{"compound": "NiGa", "space_group": "Pm-3m", "system": "slip by 1/2[11-1] on (112)", "method": "LDA on r2SCAN geometries", "remark": "not checked against measurements", "γ-surface energy at the full slip vector, atoms relaxed only perpendicular to the slip plane [mJ/m²]": 735}